{"compound": "Pd₆In₂H", "space_group": "Fm-3m, no. 225", "method": "r2SCAN", "interband imaginary permittivity ε″ at 0.5 eV": 19, "interband imaginary permittivity ε″ at 0.75 eV": 14, "interband imaginary permittivity ε″ at 1 eV": 27, "interband imaginary permittivity ε″ at 1.25 eV": 29, "interband imaginary permittivity ε″ at 1.5 eV": 40, "interband imaginary permittivity ε″ at 2 eV": 28}
{"compound": "MgCu₁₅Zn₄", "space_group": "P4/mmm, no. 123", "method": "r2SCAN", "interband imaginary permittivity ε″ at 3 eV": 8.2, "interband imaginary permittivity ε″ at 5 eV": 6.0}